compound; symmetry; case; functional; remark; result
ilmenite-type TiZnO3; R-3, rhombohedral; Ni atom occupying a Zn lattice site, 25% Ni doping; PBEsol+U; -; "total magnetization of the cell 2 μ_B; max. atomic spin moment ms 1.707 μ_B"
rhombohedral AlBiO3; -; Er atom occupying a Bi lattice site, substitution level 1/8; SCAN+rVV10; -; "total magnetization of the cell 3 μ_B; max. atomic spin moment ms 3.036 μ_B"
CuAl7; P4/mmm; Mn substituting for Cu, 1 in 8; LDA; doubtful; total magnetization of the cell 0.000 μ_B
HgCd6S6Se; R3m, rhombohedral; neutral missing Cd atom (site 4 of 6), 42 atoms/cell; PBEsol; doubtful; "total magnetization of the cell 0.243 μ_B; max. atomic spin moment ms 0.047 μ_B"
ordered GaAs0.5Sb0.5; Pmn2_1, orthorhombic; Fe atom occupying a Ga lattice site (next to 1 As and 3 Sb), substitution level 1/16; PBEsol; doubtful: the moment doesn't fit the electron count, so bands are partly filled on this k-mesh; "total magnetization of the cell 3.468 μ_B; max. atomic spin moment ms 2.697 μ_B"
alpha-V2O5; -; Na atom occupying a vanadium lattice site, substitution level 1/8; optB88-vdW; -; "total magnetization of the cell 2.001 μ_B; max. atomic spin moment ms 0.815 μ_B"
FeTl2LiF6; Fm-3m, cubic; neutral missing F atom, 40 atoms/cell; r2SCAN; -; total magnetization of the cell 19 μ_B
GdSI; -; P atom occupying a S lattice site in a sheet, substitution level 1/12; r2SCAN; doubtful: the run may have ended in a false, metastable or unconverged electronic or spin state; total magnetization of the cell 85 μ_B